At the r2SCAN level, tetragonal Y4Mg3 in #139 shows an interband ε2 at 3 eV of 6.8 and an interband ε2 at 5 eV of 3.3.
According to r2SCAN, orthorhombic ScMgGa3 in #63 has an interband ε2 at 0.5 eV of 68, an interband ε2 at 0.75 eV of 62, an interband ε2 at 1 eV of 49, an interband ε2 at 1.25 eV of 35, an interband ε2 at 1.5 eV of 31 and an interband ε2 at 2 eV of 26.
At the r2SCAN level, rhombohedral Sc4PtCu3 in #166 shows an interband ε2 at 3 eV of 5.9 and an interband ε2 at 5 eV of 10.
At the r2SCAN level, tetragonal SrIrPdGa2 in #129 shows an interband ε2 at 0.5 eV of 85, an interband ε2 at 0.75 eV of 42, an interband ε2 at 1 eV of 33, an interband ε2 at 1.25 eV of 24, an interband ε2 at 1.5 eV of 22 and an interband ε2 at 2 eV of 15.
According to r2SCAN, tetragonal Pd6SnBi2 in #107 has an interband ε2 at 3 eV of 8.6 and an interband ε2 at 5 eV of 6.0.
According to r2SCAN, Sr3Ni2Ga3 in Cmcm has an interband ε2 at 0.5 eV of 96, an interband ε2 at 0.75 eV of 48, an interband ε2 at 1 eV of 30, an interband ε2 at 1.25 eV of 19, an interband ε2 at 1.5 eV of 16 and an interband ε2 at 2 eV of 12.
According to r2SCAN, monoclinic Ba3Pd4Al7 in #12 has an interband ε2 at 3 eV of 11 and an interband ε2 at 5 eV of 4.7.
At the r2SCAN+rVV10 level, Sb3As2 in R-3m shows an interband ε2 at 3 eV of 2.8 and an interband ε2 at 5 eV of 0.93.
At the r2SCAN level, cubic VCrFeSi in #216 shows an interband ε2 at 3 eV of 36 and an interband ε2 at 5 eV of 10.
According to r2SCAN, orthorhombic MgCu5Ga7 in #44 has an interband ε2 at 0.5 eV of 146, an interband ε2 at 0.75 eV of 103, an interband ε2 at 1 eV of 82, an interband ε2 at 1.25 eV of 62, an interband ε2 at 1.5 eV of 53 and an interband ε2 at 2 eV of 30.
According to r2SCAN, Chevrel-phase YMo6Se8 has an interband ε2 at 0.5 eV of 8.2, an interband ε2 at 0.75 eV of 3.9, an interband ε2 at 1 eV of 2.3, an interband ε2 at 1.25 eV of 3.2, an interband ε2 at 1.5 eV of 5.2 and an interband ε2 at 2 eV of 12.
At the r2SCAN level, tetragonal HfIn3 in #139 shows an interband ε2 at 0.5 eV of 17, an interband ε2 at 0.75 eV of 15, an interband ε2 at 1 eV of 13, an interband ε2 at 1.25 eV of 18, an interband ε2 at 1.5 eV of 24 and an interband ε2 at 2 eV of 43.
According to r2SCAN, Y3Ga2Si3 in Cmcm has an interband ε2 at 3 eV of 14 and an interband ε2 at 5 eV of 9.2.
At the r2SCAN level, orthorhombic Zr3Al5 in #47 shows an interband ε2 at 3 eV of 17 and an interband ε2 at 5 eV of 12.
At the r2SCAN+rVV10 level, monoclinic Y6NiTe5 in #12 shows an interband ε2 at 3 eV of 7.9 and an interband ε2 at 5 eV of 8.8.
At the r2SCAN level, hexagonal CoSn8 in #189 shows an interband ε2 at 0.5 eV of 69, an interband ε2 at 0.75 eV of 73, an interband ε2 at 1 eV of 82, an interband ε2 at 1.25 eV of 81, an interband ε2 at 1.5 eV of 64 and an interband ε2 at 2 eV of 37.